Calculated properties

crystal, space group, theory, result
MgCdSeS, P3m1, r2SCAN+rVV10, calculated least direct gap 1.95 eV
ZrSeS2, P21/m, r2SCAN+rVV10, calculated least direct gap 0.94 eV
ZrSnO3, R-3, r2SCAN+rVV10, calculated least direct gap 3.19 eV; calculated band gap with spin-orbit coupling 2.34 eV
BaSn2O3, C2, r2SCAN, calculated least direct gap 2.24 eV; calculated band gap with spin-orbit coupling 2.02 eV